MgCd2Se3 in Imm2 was studied in r2SCAN+rVV10, where its volume equals 27.6 Å³/atom. Within r²SCAN, ScMn2Fe4InSn5 in Amm2 is found to have a density of 7.91 g/cm³, a cohesive energy of 3.80 eV/atom and a states at Fermi level of 0.476 per eV per atom. Ba$_{21}$F$_{12}$OS$_{8}$Se$_{6}$ in P$\bar{3}$1m, #162 was studied in r²SCAN, where its calculated band gap equals 2.53 eV. Within DD-r2SCANH with spin-orbit coupling, Bi$_{2}$O$_{2}$S (bismuth oxysulfide) in Pnnm, #58 is found to have a calculated band gap of 1.43 eV.